First-principles data

Crystal  Theory  Remark  −log K$_{a}$ at 25 °C
acid dissociation [PtCl3(OH)(H2O)2] ⇌ [PtCl3(OH)2(H2O)]⁻ + H⁺ in water  PBE0-D3(BJ)/SMD//B3LYP-D4 with no outer waters and a literature proton hydration energy  the same calculation in ωB97M-V/SMD missed its lab check; the method's mean absolute error on like measurements is 4.1 log units; a species may have a lower form  2.2